1. Hf4N3 [R-3m, No. 166]: r2SCAN meta-GGA formation enthalpy -1.78 eV/atom